A sheet of VCrCl6 was studied in DFT (PBEsol) (remark: doubtful: the cell and its end members may not have kept one structure), where its energy of mixing from CrCl3 and VCl3 as such sheets equals 14.02 meV/atom.